First-principles data

Formula & Space group & Theory & Optical dielectric constant (real part, 633 nm) & Imaginary part of the dielectric function at 633 nm \\
\hline
Mn$_{11}$Si$_{5}$ & Pm$\bar{3}$m & r2SCAN meta-GGA & 9.4 & 15 \\
Y$_{6}$Ru$_{5}$Zn & Cmmm & r2SCAN meta-GGA & -4.5 & 13 \\
UCu$_{2}$Si$_{2}$ & I4/mmm & r2SCAN meta-GGA & 4.0 & 21 \\
Ca2Au6Zn3 & R-3c & r2SCAN meta-GGA & -11 & 17 \\
BiAlSe$_{2}$ & R$\bar{3}$m & r2SCAN+rVV10 & 10 & 6.5 \\
NbPd$_{5}$Zn & P4/mmm & r2SCAN meta-GGA & 15 & 48 \\
La$_{3}$B$_{2}$N$_{4}$ & Immm & r2SCAN meta-GGA & 6.0 & 3.3 \\
La4CoSb2 & I4/mmm & r2SCAN+rVV10 & 6.1 & 12 \\